DFT results

r²SCAN+rVV10 gives Ge1 O1 S4 V3 (space group No. 2) a magnetic moment per atom of 0.0 μ_B/atom.

r²SCAN+rVV10 gives C1 O6 Zr2 (space group No. 12) a magnetic moment per atom of 0.0 μ_B/atom.